| formula | space group | measured | theory | result |
|---|---|---|---|---|
| Ca2ZnSi2O7 | P-421m | density 3.4 g/cm³ (hardystonite, natural mineral, from specific gravity) | r2SCAN | ρ 3.42 g/cm³; formation energy with respect to competing phases 8 meV/atom; cohesive energy 5.90 eV atom⁻¹ |
| Zn3BeTe4 | I-42m | - | r2SCAN+rVV10 | ρ 5.59 g/cm³; formation energy with respect to competing phases 6 meV/atom; cohesive energy 2.88 eV atom⁻¹ |
| KCuZrSe3 | Cmcm | - | r2SCAN+rVV10 | ρ 5.03 g/cm³; formation energy with respect to competing phases -56 meV/atom; cohesive energy 4.51 eV atom⁻¹ |
| Bi2Pd2O7 | Fd-3m | - | r2SCAN | ρ 8.81 g/cm³; cohesive energy 3.84 eV atom⁻¹ |
| tetragonal Nb4N3 | - | NbN0.75 (alloy, γ, I4/mmm): density 8.32 g/cm³ (pycnometric) | r2SCAN | ρ 8.25 g/cm³; formation energy with respect to competing phases 80 meV/atom; cohesive energy 6.86 eV atom⁻¹; density of states at the Fermi level 0.35 per eV per atom |
| Zr2ONCl2 | R3m | - | r2SCAN+rVV10 | ρ 4.52 g/cm³; formation energy with respect to competing phases 71 meV/atom; cohesive energy 6.17 eV atom⁻¹; density of states at the Fermi level 0.33 per eV per atom |
| BiF3 | P-3m1 | BiF3 (cubic, Fm-3m): density 8.3 g/cm³ (298 K); BiF3 (phase not stated): cohesive energy 3.47 eV per atom (heats of formation) | r2SCAN+rVV10 | ρ 6.78 g/cm³; cohesive energy 3.88 eV atom⁻¹ |
| ThAgSbO | P4/nmm | - | r2SCAN | ρ 9.65 g/cm³; formation energy with respect to competing phases 24 meV/atom; cohesive energy 5.45 eV atom⁻¹; density of states at the Fermi level 0.01 per eV per atom |
| TlInSn2S4 | P2/m | - | r2SCAN+rVV10 | ρ 6.04 g/cm³; cohesive energy 3.48 eV atom⁻¹; density of states at the Fermi level 0.406 per eV per atom |
| Na3ZrN2 | P-3m1 | - | r2SCAN | ρ 2.63 g/cm³; formation energy with respect to competing phases 122 meV/atom; cohesive energy 3.78 eV atom⁻¹; density of states at the Fermi level 0.36 per eV per atom |
| MgPdAs | Pnma | - | r2SCAN | ρ 6.62 g/cm³; cohesive energy 3.47 eV atom⁻¹; density of states at the Fermi level 0.375 per eV per atom |
| Ni3GaAl2 | P6/mmm | - | r2SCAN | ρ 6.00 g/cm³; cohesive energy 4.47 eV atom⁻¹; density of states at the Fermi level 0.361 per eV per atom |
| NaGaTe2 | I4/mcm | - | r2SCAN+rVV10 | ρ 5.10 g/cm³; cohesive energy 3.00 eV atom⁻¹ |
| CaSn2S3 | P-3m1 | - | r2SCAN | ρ 4.23 g/cm³; formation energy with respect to competing phases 101 meV/atom; cohesive energy 3.96 eV atom⁻¹ |
| V2CoB | Cmcm | - | PBEsol | ρ 6.92 g/cm³; density of states at the Fermi level 1.03 per eV per atom |
| CaLa2SbPo2 | P-3m1 | - | r2SCAN+rVV10 | ρ 6.77 g/cm³; formation energy with respect to competing phases 5 meV/atom; cohesive energy 4.64 eV atom⁻¹; density of states at the Fermi level 0.31 per eV per atom |